Computed values

Compound; Case; Method; Remark; Result
OH-terminated amorphous HfO2 (6.7 OH nm⁻²); "Cl atom (bonded to Al; accepting an H bond from O) of intact adsorbed AlMeCl2, coverage 0.84 per nm²"; r2SCAN ΔSCF on r2SCAN+rVV10 geometries; "not checked against measurements; one small patch, and a learned potential made the glass; partly dissociated, with a bond stretched by over 18%"; "core-level Cl 2p3/2 binding-energy shift (relative to Cl bonded to Al in gaseous AlMeCl2) -2.90 eV; initial-state part of the Cl 2p3/2 shift (relative to Cl bonded to Al in gaseous AlMeCl2) -1.60 eV; final-state (screening) part of the Cl 2p3/2 shift (relative to Cl bonded to Al in gaseous AlMeCl2) -1.30 eV"
amorphous SiO2 surface with an F coverage of 4.1 nm⁻²; ligand transfer F* + AlCl2(CH3) → Cl* + AlFCl(CH3), which hands Cl to a top Si atom (originally bonded to 3 O and 1 F), 1.45 nm² cell; HSE06-D3(BJ)//r2SCAN+rVV10; "not checked against measurements; one patch of a glass that a learned potential made; the surface is metastable, as it has a lower form"; "E_ads of the reactant prior to reaction (more negative = stronger binding) -0.90 eV; ΔE_rxn (separated reactants → separated products) 0.30 eV; ΔE_rxn (separated reactants → adsorbed products, before desorption) -0.74 eV; product desorption energy 1.04 eV"